DFT results

According to optB88-vdW//r2SCAN+rVV10, the reaction Hf(NMe2)4 → HfC8H24N4(H)* (in which the surface's O-H bond parts, with what it took from the surface in brackets; Hf(NMe2)4 = tetrakis(dimethylamido)hafnium) at a full inhibitor layer of (3-aminopropyl)triethoxysilane (bound by APTES + H* → SiC7H18NO2* + C2H6O; 1.7 per nm²), less one molecule per cell, on amorphous HfO2 surface bearing 6.7 OH groups per nm² (cell footprint 1.19 nm²) (remark: not checked against measurements; one patch of a glass that a learned potential made; the reference layer relaxed to a lower form) has a reaction energy (from the separated reactants to the adsorbed products) of -2.51 eV.

According to transition-state theory on HSE06-D3(BJ)//r2SCAN+rVV10, tricarbonyl(trimethylenemethane)ruthenium adsorbed on a full inhibitor layer of aniline (bound by aniline → C6H6N* + H*; 2.7 per nm²), less one molecule per cell, on clean amorphous Al2O3 (1.11 nm² slab cell, gas phase at 10 Pa) (remark: not checked against measurements; one patch of a glass that a learned potential made; with estimated vibrations) has a log10 of the equilibrium fractional coverage by the intact molecule, ignoring reactions (250 °C) of -4.0.

According to transition-state theory on r2SCAN+rVV10, bis(ethylcyclopentadienyl)ruthenium adsorbed on a full inhibitor layer of benzoic acid (bound by PhCOOH → C7H5O2* + ½ H2; 1.9 per nm²), less one molecule per cell, on clean (0001) facet of Ru (cell footprint 1.57 nm²) (remark: not checked against measurements; the inhibitors move aside, over an unknown barrier; with estimated vibrations) has a Arrhenius activation energy of molecular desorption (250 °C) of 2.78 eV, a log10 of the prefactor of molecular desorption in s⁻¹ (250 °C) of 18.5, a log10 of the rate constant of molecular desorption in s⁻¹ (150 °C) of -14.7, a log10 of the rate constant of molecular desorption in s⁻¹ (250 °C) of -8.3 and a log10 of the rate constant of molecular desorption in s⁻¹ (350 °C) of -4.0.

At the r2SCAN+rVV10 level, the reaction C4H7O* + H2 → butanal + H* at a full inhibitor layer of butanal (bound by butanal → C4H7O* + ½ H2; 5.6 per nm²) on TiN(100) (clean surface) (cell footprint 1.78 nm²) shows a Bader charge of the reacting O atom at the transition state of -1.25 e.

At the transition-state theory on r2SCAN+rVV10 level, the reaction Si-H* + Hf(MeCp)2Me(OMe) → Si-Hf(MeCp)2Me* + MeOH (Hf(MeCp)2Me(OMe) = methoxo(methyl)bis(methylcyclopentadienyl)hafnium) on Si(110), with one H on each top Si atom (1.25 nm² cell, gas at 10 Pa) (remark: this method missed its lab check on sticking probabilities; a lower path may exist; the saddle may be that of another motion; with estimated vibrations) shows a log10 of the net rate per site in s⁻¹, ignoring competing reactions (150 °C) of -24.4, a log10 of the net rate per site in s⁻¹, ignoring competing reactions (250 °C) of -20.2, a log10 of the net rate per site in s⁻¹, ignoring competing reactions (350 °C) of -17.4 and a log10 of the net rate per site in s⁻¹, ignoring competing reactions (450 °C) of -15.3.

At the transition-state theory on r2SCAN+rVV10 level, the reaction RuCpEt(CO)2 → C9H9O2Ru* + H* (by C-H scission; RuCpEt(CO)2 = dicarbonyl(cyclopentadienyl)(ethyl)ruthenium) on OH-terminated wz-CoO(0001), 5.7 bridge-bonded OH per nm², a model for cobalt's native oxide (1.40 nm² slab cell, gas phase at 10 Pa) (remark: this method missed its lab check on sticking probabilities; a lower path may exist; with estimated vibrations) shows a log10 of the prefactor of the reaction from the adsorbed state in s⁻¹ (250 °C) of 11.9 and a log10 of the rate constant of the reaction from the adsorbed state in s⁻¹ (250 °C) of 0.4.

According to r2SCAN+rVV10, the reaction AlMe3 → C3H8Al* + H* (by C-H scission; AlMe3 = trimethylaluminium) on disordered RuO2 on Ru(0001) with an OH density of 3.8 nm⁻² (ruthenium native-oxide model) (cell footprint 1.57 nm²) (remark: a structure isn't fully relaxed; one patch of a glass that a learned potential made; other bonds change too; the reference surface relaxed to a lower form) has a H-O distance at the transition state (a bond that the reaction forms) of 1.08 Å, a C-H distance at the transition state (a bond that the reaction breaks) of 1.65 Å and a lower bound on the transition state's imaginary frequency of 813 cm-1.

According to RPBE//r2SCAN+rVV10, the reaction Ru(acac)3 → Ru(acac)2* + acac* (Ru(acac)3 = tris(acetylacetonato)ruthenium) on clean (110) facet of W (cell footprint 1.48 nm²) (remark: r2SCAN+rVV10 missed its lab check on barriers; a higher saddle may lie on the way; a lower path may exist; a structure isn't fully relaxed) has a transition-state energy (relative to the separated reactants) of -1.28 eV.

At the r2SCAN+rVV10 level, the reaction O-H* + Mo(MeCp)(CO)2(NO) → O-Mo(CO)2(NO)* + MeCpH (Mo(MeCp)(CO)2(NO) = dicarbonyl(methylcyclopentadienyl)(nitrosyl)molybdenum) on amorphous WO3 with 4.1 OH per nm² (a model of tungsten's native oxide) (1.46 nm² cell) (remark: one patch of a glass that a learned potential made) shows a length of the new Mo-O bond in the product of 2.12 Å.

At the transition-state theory on rev-vdW-DF2//r2SCAN+rVV10 level, the reaction WCl4* + H2 → WHCl3* + HCl on amorphous SiO2 with 4.1 OH per nm², carrying the product of O-H* + WCl5 → O-WCl4* + HCl (1.45 nm² cell, gas at 10 Pa) (remark: not checked against measurements; one patch of a glass that a learned potential made; the precursor's own reaction is doubtful; the saddle may be that of another motion; the slab has a lower form) shows a log10 of the net rate per site in s⁻¹, ignoring competing reactions (150 °C) of -9.3, a log10 of the net rate per site in s⁻¹, ignoring competing reactions (250 °C) of -6.5, a log10 of the net rate per site in s⁻¹, ignoring competing reactions (350 °C) of -4.6 and a log10 of the net rate per site in s⁻¹, ignoring competing reactions (450 °C) of -3.3.

At the transition-state theory on optB88-vdW//r2SCAN+rVV10 level, the reaction [C2H5S2]* + Ru(tmm)(CO)3 → [C2H5S2]Ru(tmm)(CO)2* + CO (Ru(tmm)(CO)3 = tricarbonyl(trimethylenemethane)ruthenium) at a full inhibitor layer of 1,2-ethanedithiol (bound by ethanedithiol + NH2* → C2H5S2* + NH3; 3.4 per nm²) on a-Si3N4 slab terminated by NH2 (4.3 nm⁻²) and NH (4.3 nm⁻²) (1.16 nm² slab cell, gas phase at 10 Pa) (remark: not checked against measurements; its edge-sharing tetrahedra may be unusually reactive; one patch of a glass that a learned potential made; the reference layer relaxed to a lower form; the slab has a lower form; with estimated vibrations) shows a Arrhenius activation energy of desorption of the gaseous product (250 °C) of 0.19 eV and a log10 of the rate constant of desorption of the gaseous product in s⁻¹ (250 °C) of 12.4.

According to r2SCAN+rVV10, the reaction CoCp(CO)2 → Co(CO)2* + C5H5* (CoCp(CO)2 = dicarbonyl(cyclopentadienyl)cobalt) at a full inhibitor layer of (dimethylamino)trimethylsilane (bound by SiMe3(NMe2) → SiC5H14N* + ½ H2; 2.0 per nm²), less one molecule per cell, on clean (0001) facet of Co (cell footprint 1.47 nm²) (remark: not checked against measurements; from a constrained structure, not a true saddle; other bonds change too) has a transition-state energy (relative to the separated reactants) of -1.84 eV, an activation barrier (from the adsorbed state) of 0.96 eV and a shift of the transition-state energy by the inhibitor (inhibited less uninhibited surface, each at its best site) of 0.85 eV.

At the optB88-vdW//r2SCAN+rVV10 level, the reaction Ru(chd)(CO)2* + H2 → RuH(CO)2(chd·H)* on amorphous MoO3 with 4.1 OH per nm² (a model of molybdenum's native oxide), carrying the product of Ru(chd)(CO)3 → Ru(chd)(CO)2* + CO (cell footprint 1.46 nm²) (remark: not checked against measurements; one patch of a glass that a learned potential made; the precursor's own reaction is doubtful) shows a reaction energy (from the separated reactants to the adsorbed products) of -0.36 eV.

According to transition-state theory on rev-vdW-DF2//r2SCAN+rVV10, MoCl5 adsorbed on a full inhibitor layer of butanethiol (bound by BuSH → C4H9S* + ½ H2; 5.9 per nm²) on clean (100) facet of Cu (cell footprint 1.01 nm²) (remark: not checked against measurements; each molecule is taken to wait as the bound ion; the adsorbed precursor is ionized, so this holds only at about one per cell; with estimated vibrations) has a Arrhenius activation energy of molecular desorption (400 °C) of 0.98 eV, a log10 of the rate constant of molecular desorption in s⁻¹ (250 °C) of 7.4, a log10 of the rate constant of molecular desorption in s⁻¹ (400 °C) of 9.5 and a log10 of the rate constant of molecular desorption in s⁻¹ (550 °C) of 10.8.

According to optB88-vdW//r2SCAN+rVV10, the reaction [C4H7O]* + Hf(NMe2)4 → NMe2* + [C4H7O]Hf(NMe2)3* (Hf(NMe2)4 = tetrakis(dimethylamido)hafnium) at a full inhibitor layer of butanal (bound by butanal → C4H7O* + ½ H2; 5.4 per nm²) on clean (111) facet of Pt (cell footprint 1.67 nm²) (remark: not checked against measurements; a structure isn't fully relaxed; from a constrained structure, not a true saddle; the reference layer relaxed to a lower form) has a transition-state energy (relative to the separated reactants) of 2.53 eV and an activation barrier (from the adsorbed state) of 3.34 eV.

According to HSE06-D3(BJ)//r2SCAN+rVV10, the reaction HfCl4 → HfCl3* + Cl* on Ge(100)-(2×1), with one H on each dimer atom (1.28 nm² cell) (remark: r2SCAN+rVV10 missed its lab check on barriers) has an activation barrier (from the adsorbed state) of 1.75 eV and a transition-state energy (relative to the separated reactants) of 0.96 eV.

According to transition-state theory on optB88-vdW//r2SCAN+rVV10 (no better than guessing on published processes), the initial uptake of tricarbonyl(trimethylenemethane)ruthenium with no inhibitor on bare WC(0001), ending in W versus amorphous SiO2 with 4.1 OH per nm² (precursor partial pressure 10 Pa) (remark: r2SCAN+rVV10 missed its lab check on sticking probabilities; first steps on ideal surfaces, not a film's selectivity; one patch of a glass that a learned potential made; the limits are for a further step that takes 1 s or no time; the reference surface relaxed to a lower form; the slab has a lower form; this approach missed its lab check on selectivity; uptake on WC(0001) may be too high) has a lower limit of log10 of the uptake rate on WC(0001) over that on SiO2 (250 °C) of 4.7, a lower limit of log10 of the uptake rate on WC(0001) over that on SiO2 (350 °C) of 4.8, a upper limit of log10 of the uptake rate on WC(0001) over that on SiO2 (250 °C) of 6.9 and a upper limit of log10 of the uptake rate on WC(0001) over that on SiO2 (350 °C) of 8.7.

According to transition-state theory on r2SCAN+rVV10, the reaction MoF6 → MoF6* (in which the surface's Si-Ge bond parts) on Si0.5Ge0.5(100), with OH on each dimer's Si and H on its Ge, on alternate sides of the row (1.22 nm² cell, gas at 10 Pa) (remark: this method missed its lab check on sticking probabilities; a spin crossing wasn't calculated; its electronic state is in doubt; one random arrangement of the alloy; the path was followed in a higher electronic state; with estimated vibrations) has a log10 of the reaction probability per collision (250 °C) of -0.4.

According to r2SCAN+rVV10, the reaction MoO2Cl2 → MoOCl2* + O* on clean (010) surface of orthorhombic NiSi (Pnma, b < a and b < c) (cell footprint 1.13 nm²) (remark: other bonds change too; the slab has a lower form) has a Mo-O distance at the transition state (a bond that the reaction breaks) of 2.92 Å and a lower bound on the transition state's imaginary frequency of 152 cm-1.

At the r2SCAN+rVV10 level, the reaction C4H9S* → C4H8 + SH* at a full inhibitor layer of butanethiol (bound by BuSH → C4H9S* + H*; 3.6 per nm²) on bare CoSi2(111) slab with a Si-Co-Si top trilayer (cell footprint 1.10 nm²) (remark: this method missed its lab check on layers' densities and losses; a higher saddle may lie on the way; a structure isn't fully relaxed) shows an activation barrier of 1.59 eV.